compound	system	theory	isotropic ¹¹B hyperfine coupling a [MHz]	axial ¹¹B hyperfine coupling b (A∥ = a + 2b) [MHz]	quadrupole coupling eQVzz/h of ¹¹B [MHz]	net spin on the atom (in its Voronoi cell) [electrons]
h-BN	Al-vacancy pair (Al_B–Va_N), at the measured lattice, charge 0, spin 1/2, about C2 symmetry, nucleus: B with 3 N at 1.44 Å, 2.47 Å from the atom with the most spin, mean of 2 alike	PBEsol on HSE06 geometries	12.2	1.62	3.44	0.012
w-AlN	B-Hf pair (B_Al–Hf_Al), charge 0, spin 1/2, about C1 symmetry, nucleus: B with 4 N at 1.58 to 1.71 Å, part of the defect, 3.16 Å from the atom with the most spin	DD-PBE0 on HSE06 geometries	54.7	2.87	-0.61	0.031